Within PET-OMAD-S (machine-learned potential), W2MoCo3 (Pmm2, No. 25) (at 6 GPa) is found to have a V/N of 12.6 Å3/atom.

Within HSE06, H4MnNBr3 (P63, No. 173) (remark: not the ground state) is found to have a theoretical E_gap of 4.02 eV.

FeSb2O6 (P312, No. 149) was studied in MACE-MPA-0 (machine-learned potential), where its total energy with respect to the P-31m configuration with 67% unlike-atom pairs equals 60.59 meV atom⁻¹.

Within r²SCAN, Hg5SeTe4 (I-4m2, No. 119) (+3.6% shear strain between [001] and [110]) is found to have an E(ε) − E(0) of 2.690 meV atom⁻¹ and a shear component of the stress tensor of 0.699 GPa.

BiSb (R3m) was studied in PBEsol, where its V/N equals 32.2 Å3/atom.

TaFeNi2 (P4/mmm) was studied in PBEsol, where its V/N equals 11.9 Å3/atom.

BaScAgSe3 (P21/m, No. 11) (+1.6% biaxial strain in the (001) plane) was studied in PET-OMat-S (machine-learned potential), where its E(ε) − E(0) equals 2.700 meV atom⁻¹ and its mean biaxial stress (tension positive) equals 1.037 GPa.

Zn3SnHg2S6 (P1, No. 1) (-3.6% uniaxial strain along [100], other dimensions held) was studied in DD-r2SCANH, where its theoretical E_gap equals 1.48 eV.